Computed values

a free-standing (100) film of 8 cation layers cut from tetragonal (P42/nmc) ZrO2 (indexed on a 3.6 × 3.6 × 5.2 Å cell, 1×2 cell, bare) was studied in one-shot HSE06 on r²SCAN+rVV10 orbitals and geometries (remark: not checked against measurements; it may have no barrier to the lower form; only metastable; the k-mesh can miss a band edge), where its ionization energy (IE) on the side with the higher vacuum energy equals 6.92 eV, its ionisation energy I measured to the lower of the slab's two vacuum levels equals 6.51 eV, its χ (face with higher E_vac) equals 2.22 eV, its electron affinity χ at the face with the lower vacuum level equals 1.81 eV and its calculated band gap (counting any surface states) equals 4.7 eV.